Task: estimate the DFT-r2SCAN result for tetragonal Pb₄MgTi₂WO₁₂ (space group I4/mmm).
Answer: electron density of states mass 1.9 m_e, effective density of conduction states at 300 K 6.8e+19 per cm³, distance to the next conduction band 0.20 eV, hole mass 0.51 m_e, hole density of states mass 1.0 m_e and effective density of valence states at 300 K 2.6e+19 per cm³